| formula | system | theory | remark | log10 of the forward rate constant in s⁻¹ at 200 °C | log10 of the forward rate constant in s⁻¹ at 300 °C | log10 of the forward rate constant in s⁻¹ at 400 °C | log10 of the backward rate constant in site⁻¹ s⁻¹ at 300 °C and unit coverages |
|---|---|---|---|---|---|---|---|
| surface reaction CH3CH2OH_ads → CH3CHOH_ads + H_ads on Mo(110) with 5.3 × 10¹⁴ cm⁻² of preadsorbed I | 1.12 nm² cell | harmonic transition-state theory on optB88-vdW//rev-vdW-DF2 | the same calculation in rev-vdW-DF2 missed its lab check on clean surfaces' barriers; the layer rearranges into a higher form than its reference, and a lower one may exist; the barrier may be too high, as the path starts above the reactants' lowest state | 1.0 | 2.9 | 4.3 | 6.8 |